| Formula | Symmetry | System | Functional | Result |
|---|---|---|---|---|
| AgIr4Ni3 | P-4m2 | - | MACE-MPA-0 (machine-learned potential) | enthalpy of formation 0.2 eV atom⁻¹ |
| Ag7Ni | C2/m | - | SevenNet-0 (machine-learned potential) | VRH shear modulus G 18.20 GPa; E_VRH 51.43 GPa; isotropic Poisson ratio (VRH) 0.413; polycrystalline longitudinal sound velocity 3.531 km s⁻¹; transverse wave speed c_T in a polycrystalline solid 1.359 km s⁻¹; θ_D from the mean sound velocity 178.0 K |
| GaIrLiNi | F-43m | with the lattice vectors of MgIrNiGa | PET-OMat-S (machine-learned potential) | incompressibility 92 GPa |
| C3SiTaV | P3m1 | +0.5% uniaxial strain parallel to [1-100] | v2-sregTM | average DOS within approximately ±0.2 eV of the Fermi level 0.464 states/eV per atom |